- O5Rb2V2 (No. 12): r2SCAN+rVV10 E_f -2.53 eV/atom
- PdV7 (No. 229): PBE E_f -0.06 eV/atom
- Co3Mn8Ni5 (No. 221): r2SCAN E_f -0.28 eV/atom
- INaO4 (No. 60): r2SCAN E_f -0.67 eV/atom; vs measured: INaO4 (I41/a): formation enthalpy = -429.28 kJ/mol (298 K)
- TiOTe (P4/nmm): r2SCAN+rVV10 E_f -1.99 eV/atom
- Ba2Br6Ra (No. 189): r2SCAN+rVV10 E_f -2.53 eV/atom
- Cl2I4Rb2Th (No. 139): r2SCAN+rVV10 E_f -1.86 eV/atom
- Pd2SSe3 (No. 164): r2SCAN+rVV10 E_f -0.30 eV/atom
- CaLu2Te4 (No. 13): r2SCAN+rVV10 E_f -1.61 eV/atom
- Li2MnO8V3 (No. 146): r2SCAN+U E_f -2.41 eV/atom
- CaNp2O6 (No. 15): r2SCAN E_f -3.39 eV/atom
- AlO6TaTi (No. 8): r2SCAN E_f -3.16 eV/atom
- CaF6Fe (No. 132): r2SCAN+U E_f -2.89 eV/atom
- NiRh (No. 141): PBE E_f 0.02 eV/atom
- Mg2N2Zn (No. 156): HSE06 E_f -0.45 eV/atom
- Ba3O8Ta2 (No. 166): r2SCAN E_f -3.23 eV/atom
- CoB2O4 (Imm2): r2SCAN+U E_f -2.27 eV/atom
- Na2HoScO4 (P2/m): optB86b-vdW E_f -3.00 eV/atom
- Hg3Th7 (No. 186): LDA E_f -0.09 eV/atom
- FPrS (No. 129): PBE E_f -2.98 eV/atom
- I3RbV (No. 194): r2SCAN+rVV10 E_f -1.19 eV/atom
- Cl2IW (No. 63): r2SCAN+U E_f -0.76 eV/atom
- RbLiCrO4 (P31c): r2SCAN+rVV10 E_f -2.18 eV/atom
- UNbN2 (R-3m): r2SCAN E_f -1.43 eV/atom